DFT results

* Mn$_{2}$Ni$_{5}$Sb (#139): HSE06 (remark: doubtful: the run may have ended in a false, metastable or unconverged electronic or spin state) density of states within about 0.2 eV of the Fermi energy 0.357 states/eV per atom, spin polarization near the Fermi level -43.28 %
* MnTe (manganese telluride) (#194), biaxial ε$_{∥}$ = -1%, (0001) plane: PBEsol (remark: doubtful) density of states within about 0.2 eV of the Fermi energy 0.374 states/eV per atom
* AgPt$_{5}$ (#189): optB88-vdW density of states within about 0.2 eV of the Fermi energy 1.694 states/eV per atom
* Pb$_{2}$TeSe$_{6}$ (#12): rev-vdW-DF2 density of states within about 0.2 eV of the Fermi energy 0.282 states/eV per atom
* RuCo3Ag (R3m), on the lattice of RuCo3Cu: r2SCAN density of states within about 0.2 eV of the Fermi energy 0.887 states/eV per atom, spin polarization near the Fermi level -38.20 %, maximum site-projected spin moment 1.867 μ_B
* Al$_{3}$CoW$_{4}$ (#8), with the lattice vectors of Ti$_{4}$CoAl$_{3}$: HISS density of states within about 0.2 eV of the Fermi energy 0.337 states/eV per atom, spin polarization near the Fermi level 12.52 %, maximum site-projected spin moment 1.962 μ_B
* VAs$_{2}$ (vanadium diarsenide) (#139): vdW-DF3-opt1 density of states within about 0.2 eV of the Fermi energy 0.651 states/eV per atom, mean Fermi velocity ⟨v$_{F}$⟩ 5.442 10⁵ m/s, Hill-averaged shear modulus G$_{H}$ 44.05 GPa, VRH-averaged elastic modulus E 114.3 GPa, C$_{11}$ 242.4 GPa, C$_{12}$ 73.62 GPa
* Ag$_{3}$Co$_{6}$Ru (#156), +2.4% strain applied along the [1$\bar{1}$00] axis: r2SCAN density of states within about 0.2 eV of the Fermi energy 0.722 states/eV per atom, spin polarization near the Fermi level -40.09 %, maximum site-projected spin moment 1.940 μ_B
* VIrSi (P-62m): WC density of states within about 0.2 eV of the Fermi energy 0.931 states/eV per atom, spin polarization near the Fermi level 34.00 %, maximum site-projected spin moment 0.951 μ_B
* CuNiPtSc (#47): WC density of states within about 0.2 eV of the Fermi energy 0.241 states/eV per atom, mean Fermi velocity ⟨v$_{F}$⟩ 3.707 10⁵ m/s
* Zr$_{3}$MgN$_{4}$ (#221): PBEsol density of states within about 0.2 eV of the Fermi energy 0.173 states/eV per atom, Hill-averaged shear modulus G$_{H}$ 173.5 GPa, VRH-averaged elastic modulus E 421.7 GPa, C$_{11}$ 511.9 GPa, C$_{12}$ 114.5 GPa, C$_{44}$ 158.4 GPa
* Ir2B3 (P63/mmc): r²SCAN+rVV10 density of states within about 0.2 eV of the Fermi energy 0.214 states/eV per atom